First-principles data

## bixbyite In$_{2}$O$_{3}$, selenium-on-oxygen substitution, charge +1, spin 1/2, about C1 symmetry, nucleus: In with 6 O at 2.12 to 2.25 Å, 3.51 Å from the atom with the most spin
HSE06 hybrid DFT results
remark: this charge is never the stable one
quadrupole coupling eQVzz/h of ¹¹⁵In: 114 MHz
field-gradient asymmetry η: 0.86
net spin on the atom (in its Voronoi cell): -0.004 electrons
net s spin on the atom (in its PAW sphere): -0.002 electrons
net p spin on the atom (in its PAW sphere): -0.002 electrons